Simulation summary

Si-C cleavage by F⁻(aq) in Si(OH)$_3$-CH$_2$SiH$_3$ (cluster model for SiC or SiCO), 4 added explicit waters, c(etchant) = 1 mol/L, along the associative path | PBE0-D3(BJ)/SMD//B3LYP-D4 (remark: this method missed its lab check) | Gibbs energy change ΔG for forming the prereaction complex from the separated reactants at 25 °C 9.9 kJ/mol | Gibbs energy of activation Δ‡G for TS1 measured from the isolated reactants (formation of the Si-F bond, 25 °C) 55.0 kJ/mol | relative Gibbs energy of the intermediate adduct (25 °C, separated reactants taken as zero) 39.3 kJ/mol | Gibbs energy of the Si–C cleavage/H-transfer transition state (TS2) at 25 °C measured from the reactants at infinite separation 135.6 kJ/mol | ΔG$_{PC}$ relative to isolated reactants (T = 25 °C) -61.5 kJ/mol
WOCl adsorbed on Si-terminated tetragonal WSi2(112) | optB88-vdW//rev-vdW-DF2 (remark: the same calculation in rev-vdW-DF2 missed its lab check) | adsorption energy E$_{ads}$ (negative = bound) -5.98 eV | formation energy referenced to solid W and gas-phase HCl, H$_2$O and H$_2$ -2.20 eV
amorphous In-Ga-Zn oxide (In:Ga:Zn = 1:2:1), Ga atom (bonded to 5 O; 2.72 Å from the defect) at an O vacancy (charge 0; the missing O was bonded to 1 Ga and 3 Zn; nearest metals Zn at 1.5 Å, Zn at 1.6 Å, Zn at 1.6 Å, Ga at 2.7 Å and In at 3.5 Å) | r²SCAN (remark: such values missed their lab check; a learned potential made the glass) | ⁷¹Ga quadrupole coupling constant (C_Q) 25.2 MHz | η (EFG) 0.74
the gas-phase dissociation SrS⁺ → Sr⁺ + S | ωB97M-V//ωB97X-D3(BJ) (remark: not checked against measurements) | dissociation energy at 0 K 2.86 eV
few-layer MoS$_2$ (8 layers, stacked AbA/BcB/CaC/AbA/BcB/CaC/AbA/BcB), anion positions in capital letters, lowest atomic plane first | r2SCAN+rVV10 | interlayer gap d between layers 1 and 2 from the bottom, measured between facing atomic planes 3.099 angstrom | interlayer gap d between layers 2 and 3 from the bottom, measured between facing atomic planes 3.089 angstrom | interlayer gap d between layers 3 and 4 from the bottom, measured between facing atomic planes 3.086 angstrom | interlayer gap d between layers 4 and 5 from the bottom, measured between facing atomic planes 3.085 angstrom | interlayer gap d between layers 5 and 6 from the bottom, measured between facing atomic planes 3.086 angstrom | interlayer gap d between layers 6 and 7 from the bottom, measured between facing atomic planes 3.087 angstrom
a-WO$_3$ with 4.1 OH/nm² (W native oxide model), reaction O-H* + Ru(PhEt)(Et-chd) → O-Ru(PhEt)(Et-chd·H)* (Ru(PhEt)(Et-chd) = (1-ethyl-1,4-cyclohexadiene)(ethylbenzene)ruthenium), supercell area of 1.46 nm² | r2SCAN+rVV10 (remark: one patch of a glass that a learned potential made) | Bader charge on the reacting H atom in the transition state 0.46 e | Bader charge on the reacting Ru atom in the transition state 0.77 e | Bader charge on the reacting C atom in the transition state -0.23 e
beta-silicon nitride, C-on-Si substitution, global-minimum configuration found for each charge state | HSE (remark: not checked against measurements) | (0/-2) charge transition level above the VBM at -1.5% hydrostatic volume change 4.386 eV | (0/-2) charge transition level above the VBM at +1.5% hydrostatic volume change 4.157 eV | ε(0/-2) − E$_{VBM}$ at -2% biaxial (001) strain 4.425 eV | ε(0/-2) − E$_{VBM}$ at +2% biaxial (001) strain 4.090 eV | Fermi level above E$_V$ at which the stable charge state changes between 0 and -2, for the lowest-energy defect orientation at -1% strain under uniaxial stress along [100] 4.280 eV | Fermi level above E$_V$ at which the stable charge state changes between 0 and -2, for the lowest-energy defect orientation at +1% strain under uniaxial stress along [100] 4.238 eV
cyclo[CH$_2$CH$_2$CH$_2$CH$_2$CH$_2$CH$_2$]_ads → cyclo[CH$_2$CH$_2$CH$_2$CH$_2$CH$_2$CH]_ads + H_ads at the molybdenum (321) surface | rev-vdW-DF2 (remark: this method missed its lab check) | E$_a$ from the adsorbed reactant 0.59 eV | transition-state energy referenced to the vapor-phase reactant -0.10 eV
hydrogen at the Σ5 [001](210) symmetrical tilt grain boundary in fcc iridium, interstitially segregated, 3.03 solute atoms per square nanometre | PBEsol + Landauer transport (remark: the same calculation in r2SCAN missed its lab check on pure metals' clean boundaries) | added area-specific resistance vs. the undoped boundary -0.016 fΩ m² | area-specific resistance 0.435 fΩ m² | average electron reflection coefficient 47.3 % | G/A (Landauer) 1.088 ×10¹⁵ S/m²
one H atom filling a single Ti vacancy 4.7 Å beneath the Si-terminated (111) facet of TiSi$_2$ (C54), axes a < b < c, H sits at the side of the vacancy, whose formation is included | rev-vdW-DF2 (remark: this method missed its lab check on pure metals; the clean surface is partly reconstructed) | substitution energy (H taken from gaseous ½ H2, Ti returned to solid Ti) 3.89 eV
rutile TiO$_2$ with 1 Ti replaced by Sc and 1 by V in a supercell of 8 formula units, most stable configuration found, fully relaxed cell, P1 symmetry, parent rutile axes a ≤ b, monodomain response at 0 K and fixed strain | DFT-LDA (remark: the same calculation in r2SCAN+rVV10 missed its lab check; the cell is polar, so this may be a frozen ferroelectric's response; undoped rutile TiO2 comes out much too soft) | smallest principal value of the zero-frequency dielectric tensor 52.0 | median eigenvalue of the static permittivity tensor ε$_s$ 65.4 | largest eigenvalue of the static dielectric tensor 79.9
hexagonal La$_2$O$_3$(0001) surface with a hydroxyl density of 10.0 OH/nm², reaction O-H* + HfCl4 → O-HfCl3* + HCl, 1.20 nm² slab cell, gas phase at 10 Pa | transition-state theory on HSE06-D3(BJ)//r2SCAN+rVV10 (remark: not checked against measurements; other bonds change too; the slab has a lower form; the surface has many forms, and lower ones may exist; with estimated vibrations) | E$_a$,des of the gaseous product at 250 °C (Arrhenius) 0.47 eV | log10 of the rate coefficient for desorption of the gaseous product in s⁻¹ at 250 °C 12.7
the gas-phase dissociation GeH3(iBu) → GeH2(iBu) + H | r2SCAN-D4//ωB97X-D3(BJ) (remark: not checked against measurements) | bond cleavage energy at 0 K 3.45 eV
chlorine-modified In$_2$O$_3$(111) (bixbyite, bare starting surface, 6.8 substitutions/nm², each replacing one O with 2 Cl), reaction O(surface) + 2 HCl(g) → 2 Cl(surface) + H2O(g), cell area 1.78 nm² | rev-vdW-DF2//r2SCAN+rVV10 (remark: not checked against measurements; a rebuilt layer, which a real surface needn't reach) | mean ΔE$_{rxn}$ from zero up to this coverage -1.47 eV | mean energy of reaction for raising the coverage from 5.1 per nm² to this value -0.76 eV
amorphous In-Ga-Zn oxide (In:Ga:Zn = 2:1:2), In atom (neighbours O at 2.10, 2.11, 2.17, 2.24 and 2.25 Å; nearest metal In at 3.10 Å; 3.14 Å from the defect) at an O vacancy (charge +1; the missing O was bonded to 2 Ga and 1 Zn; nearest metals Ga at 1.7 Å, Zn at 2.0 Å, Ga at 2.3 Å, Zn at 3.0 Å and In at 3.1 Å) | LAK on r2SCAN geometries (remark: not checked against measurements; a learned potential made the glass; it may ionize in a larger cell; the isotropic part lacks core polarization; this form is never the stable one in HSE06) | ¹¹⁵In Fermi contact hyperfine coupling 73.0 MHz | A$_{min}$(¹¹⁵In) (hyperfine principal value of smallest magnitude) 72.0 MHz | intermediate-magnitude principal value of the ¹¹⁵In hyperfine tensor 73.0 MHz | ¹¹⁵In hyperfine coupling tensor principal component (largest in magnitude) 74.0 MHz
cyclo[C(O)CH$_2$CHCHCHCHCHCH](ads) on Cu(111) | RPBE//rev-vdW-DF2 (remark: the same calculation in rev-vdW-DF2 missed its lab check) | adsorption energy E$_{ads}$ (negative = bound) 0.99 eV | E$_{form}$ (ref. H$_2$O(g), CH$_4$(g), H$_2$(g)) 12.58 eV
gas-phase dissociative electron attachment e⁻ + Zr(NEt2)2 → Zr(NEt2)⁻ + NEt2 | ωB97M-V//ωB97X-D3(BJ) (remark: not checked against measurements; a ground state's spin is unsure; spin-contaminated) | minimum energy thermochemically required for the reaction at 0 K 3.34 eV
amorphous oxide with a metal composition of In:Ga:Zn = 2:1:3, O atom (bonded to 1 In, 1 Ga and 2 Zn; 3.32 Å from the defect) at an O vacancy holding one H (charge -1; as H on metal; the missing O was bonded to 1 In, 1 Ga and 2 Zn; nearest metals In at 1.9 Å, Ga at 1.9 Å, Zn at 2.4 Å, Zn at 2.4 Å and Zn at 3.4 Å) | HSE06 on r2SCAN geometries (remark: such values missed their lab check; a learned potential made the glass; it may ionize in a larger cell; metals trap two of the electrons, and in HSE06 such forms are almost never as stable as charge +1) | C_Q (e²qQ/h) of ¹⁷O 2.13 MHz
hcp-Ti(0001)/bcc-Mo(110) interface, the lowest in energy of 3 small samples, listed from the bottom up, matched at 14:15 surface cells, strained by up to 0.7%, close-packed rows parallel, with about 50% of the atoms exchanged at random between the two interfacial planes | r²SCAN (remark: the mixing is imposed, and needn't be stable) | closest Ti–Mo contact between the titanium below and the molybdenum above 2.62 angstrom
diamond cubic silicon, complex of Au at a substitutional site and a C interstitial, charge 0, spin 3/2, about Cs symmetry, nucleus: Si with 4 Si at 2.34 to 2.36 Å, 3.2 Å from the atom with the most spin, mean of 2 alike | r2SCAN on HSE06 geometries (remark: a state with opposed spins is lower; the ground state is unsure) | atomic spin population (Voronoi partitioning) 0.035 electrons
polar orthorhombic (Pca21) ZrO2 with Se on 6.25% of the anion sites, stress-free Zr$_{32}$O$_{60}$Se$_4$ cell, monodomain, 1 = long axis, 3 = polarization direction with fluorite as the nonpolar reference | GGA-PBEsol (remark: not checked against measurements) | elastic constant C$_{11}$ 345 GPa | elastic constant C$_{22}$ 341 GPa | elastic constant C$_{33}$ 272 GPa | elastic constant C$_{23}$ 108 GPa | elastic constant C$_{13}$ 104 GPa | elastic constant C$_{12}$ 139 GPa
interstitial N at the (011) twin boundary in MnP-type NiSi, 1.51 solute atoms per nm² | GGA-PBEsol (remark: not checked against measurements) | segregation energy from the same sort of site in bulk NiSi (negative if bound) at the most stable site -0.27 eV
clean amorphous InGaZnO$_4$ surface, F atom (bonded to Ga and Zn of the surface) of reacted F2 (split into F (on Ga and Zn) and F (on Zn)), adsorbate coverage of 0.86 per nm² | HSE06 ΔSCF on r2SCAN+rVV10 geometries (remark: not checked against measurements; one small patch, and a learned potential made the glass; other products may be lower) | F 1s binding energy minus that of F bonded to F in gaseous F$_2$ -6.26 eV
Mg-doped polar orthorhombic ZrO$_2$ (Pca2₁) with Mg on 3.12% of cation sites and charge-compensating vacancies on 1.56% of O sites, biaxially strained (+2%) (111) film, one Zr$_{31}$MgO$_{63}$ special quasi-random supercell, monodomain state, direction 1 the long axis and direction 3 the polar axis, with P measured from fluorite | r²SCAN (remark: not checked against measurements) | elastic constant C$_{44}$ 70 GPa | elastic constant C$_{55}$ 49 GPa | elastic constant C$_{66}$ 88 GPa